Computed values

PBEsol run on Cu (Fm-3m), atomic sulfur adsorbed on the (111) surface, unreconstructed, with the A step (close-packed, with a square microfacet), on the vicinal (557) surface with terraces 12.4 Å wide, one S per 7.6 Å of step, with S at the step, bonded to 2 Cu of the step's edge, 2 Cu of the step's foot and 1 Cu of the terrace (remark: not checked against measurements) finished: ΔE vs. lowest-energy terrace site = -0.50 eV
RPBE on rescaled PBEsol geometries run on Mo (Im-3m), atomic fluorine adsorbed on the (110) surface, unreconstructed, with the step along [1-11], on the vicinal (5 4 -1) surface with terraces 11.5 Å wide, one F per 8.1 Å of step, with F in the terrace's middle, bonded to 2 Mo of the terrace (remark: not checked against measurements) finished: ΔE vs. lowest-energy terrace site = 0.00 eV
RPBE on rescaled PBEsol geometries run on Ru (P63/mmc), atomic hydrogen adsorbed on the (0001) surface, unreconstructed, with the B step (close-packed, with a triangular microfacet), on the vicinal (01-19) surface with terraces 10.5 Å wide on average, between A and B steps in turn, one H per 8.1 Å of step, with H in the terrace's middle, in an hcp hollow, bonded to 3 Ru of the terrace (remark: not checked against measurements) finished: ΔE vs. lowest-energy terrace site = 0.08 eV